MoF6(ads) → MoF5(ads) + F(ads) on Mo(110) at an Al precoverage of 14.3 nm⁻², cell cross-section 1.12 nm^2 by optB88-vdW//rev-vdW-DF2 (remark: the same calculation in rev-vdW-DF2 missed its lab check on clean surfaces' barriers; the saddle is mainly another motion than the bond's breaking) → transition-state energy relative to the gas-phase reactant -3.54 eV
the reaction Ir(MeCp)(cod)* → Ir(cyclo[C(CH2)CHCHCHCH])(cod)* + H* on Ir(211) precovered with 7.7 CO per nm², 1.82 nm² cell, cod: 1,5-cyclooctadiene by rev-vdW-DF2 (remark: this method missed its lab check on clean surfaces' barriers; any barrier to entering the layer is left out) → transition-state energy relative to the gas-phase reactant -0.81 eV
reaction Ru(C2H5)Cp(CO)2* → Ru(C2H5)(CO)2* + (Cp)* on Ru(10-15) precovered with 8.9 O per nm², cell cross-section 1.69 nm^2 by r²SCAN+rVV10//rev-vdW-DF2 (remark: the same calculation in rev-vdW-DF2 missed its lab check on clean surfaces' barriers; the layer has a lower arrangement that the search missed; the layer rearranges into a higher form than its reference, and a lower one may exist; the search may have missed a lower arrangement of the layer; DFT didn't follow the whole path) → transition-state energy relative to the gas-phase reactant -0.50 eV